DFT results

compound & space group & method & computed E$_{g}$ [eV] \\
\hline
Cs3KZn2Sn2 & Pm & HSE06 & 0.9 \\